First-principles data

BuOH adsorbed on Si0.5Ge0.5(100)-(2×1), with one H on each dimer atom, coverage 0.82 per nm², intact by r2SCAN+rVV10 (remark: one random arrangement of the alloy) => d_min(H_ads···Ge_surf), nonbonded 2.88 angstrom
HCl adsorbed on bare Ge(111), with adatoms and rest atoms (2×2), coverage 0.60 per nm², intact by r2SCAN+rVV10 => d_min(H_ads···Ge_surf), nonbonded 2.33 angstrom, largest change in chlorine-hydrogen bond length on adsorption 0.044 angstrom